{"compound": "RuCuAl2", "space_group": "#225", "system": "(110) surface, 4.2 Å film", "method": "rev-vdW-DF2", "remark": "doubtful: it includes the strain energy of another functional's geometry", "surface energy [J/m²]": 1.70}
{"compound": "Fe7Co2", "space_group": "#164", "system": "(0001) surface, 21.8 Å film", "method": "r2SCAN+rVV10", "surface energy [J/m²]": 3.43}
{"compound": "Ni5Ga2Si", "space_group": "#139", "system": "(100) surface, 7.3 Å film", "method": "DFT (r2SCAN)", "surface energy [J/m²]": 1.71}
{"compound": "ScHfTaO6", "space_group": "#102", "system": "(100) surface, 4.8 Å film", "method": "hybrid DFT (HSE06)", "surface energy [J/m²]": 1.18}
{"compound": "LaCN2F", "space_group": "#11", "system": "(110) surface, 12.6 Å film", "method": "r2SCAN+rVV10", "remark": "doubtful: the cell isn't fully relaxed", "surface energy [J/m²]": 0.74}
{"compound": "Mg5Ga2", "space_group": "C2/c", "system": "(001) surface, 4.5 Å film", "method": "DFT (r2SCAN)", "remark": "doubtful: it includes the strain energy of another functional's geometry", "surface energy [J/m²]": 0.76}
{"compound": "Nb2Ru6B", "space_group": "#225", "system": "(111) surface, 4.5 Å film", "method": "r2SCAN+D3(BJ)-ATM", "surface energy [J/m²]": 3.00}
{"compound": "ordered CdS0.4Se0.4Te0.2", "space_group": "#8", "system": "(010) surface, 8.6 Å film", "method": "PET-OMAD-S (machine-learned potential)", "surface energy [J/m²]": 0.32}
{"compound": "ordered CdSn0.5Si0.5As2", "space_group": "#82", "system": "(100) surface, 9.0 Å film", "method": "DFT (r2SCAN)", "surface energy [J/m²]": 0.74}
{"compound": "Pd4BiAs3", "space_group": "Imm2", "system": "(010) surface, 18.0 Å film", "method": "r2SCAN+SOC", "remark": "doubtful: it includes the strain energy of another functional's geometry", "surface energy [J/m²]": 1.05}
{"compound": "Fe2Co2Ni", "space_group": "#107", "system": "(100) surface, 4.9 Å film", "method": "MEAM (force field)", "surface energy [J/m²]": 2.19}
{"compound": "BaPbHgO2Br2", "space_group": "#8", "system": "(010) surface, 4.1 Å film", "method": "hybrid DFT (HSE06)", "surface energy [J/m²]": 0.22}